DFT results

r2SCAN predicts that Ag_Ir in IrCoSi (P4/nmm, #129) (1 in 8) (remark: doubtful: a missing or small moment may come from starting with too little spin, or none) has an electronic density of states near the Fermi level (within about 0.4 eV) of 0.918 states/eV per atom.
r2SCAN gives Pb_Nb in niobium diboride (P-3m1, #164) (1 in 18) an electronic density of states near the Fermi level (within about 0.4 eV) of 0.332 states/eV per atom.
SOGGA gives MgAg2Al2 (P-1) an electronic density of states near the Fermi level (within about 0.4 eV) of 0.273 states/eV per atom.
r2SCAN gives O_i^{0} in Cu2Cr3SbSe8 (R-3m, #166) (28-atom cell) an electronic density of states near the Fermi level (within about 0.4 eV) of 0.255 states/eV per atom, a spin polarization near EF of 23.11 %, a cell spin magnetic moment of 16.88 μ_B and a highest spin moment of any atom of 3.038 μ_B.
r²SCAN+rVV10 predicts that La_Ba (site 2 of 2) in hexagonal BaFeO3 (1 in 6) has an electronic density of states near the Fermi level (within about 0.4 eV) of 0.257 states/eV per atom, a spin polarization near EF of -93.45 %, a cell spin magnetic moment of 19 μ_B and a highest spin moment of any atom of 3.778 μ_B.
MN15-L predicts that a neutral N vacancy (site 2 of 4) in ZrTi4NbN6 (P2/m) (24-atom cell) has an electronic density of states near the Fermi level (within about 0.4 eV) of 0.409 states/eV per atom.
HSE12s predicts that Ti4AuZnC2 (P-6m2) has an electronic density of states near the Fermi level (within about 0.4 eV) of 0.475 states/eV per atom.
HSE06 predicts that SrMg6Ag2 (P4/mmm, #123) has an electronic density of states near the Fermi level (within about 0.4 eV) of 0.346 states/eV per atom.
MS-B86bl gives Sn3S2SeTe3 (R3, #146) an electronic density of states near the Fermi level (within about 0.4 eV) of 0.278 states/eV per atom.
HSE06 gives AlB6P5As2 (Cm) an electronic density of states near the Fermi level (within about 0.4 eV) of 0.098 states/eV per atom.
PBEsol gives Zn3CuO4 (Pm-3m, #221) an electronic density of states near the Fermi level (within about 0.4 eV) of 0.188 states/eV per atom, a Hill shear modulus of 63.99 GPa, a Young's modulus E in the Hill approximation of 172.8 GPa, a Poisson's ratio (Voigt–Reuss–Hill average) of 0.350, a polycrystalline longitudinal elastic wave velocity vl of 6.298 km/s and a transverse sound velocity vt of the polycrystalline aggregate of 3.024 km/s.
r2SCAN gives Ba3Pd2Zn4 (C2/m, #12) an electronic density of states near the Fermi level (within about 0.4 eV) of 0.616 states/eV per atom.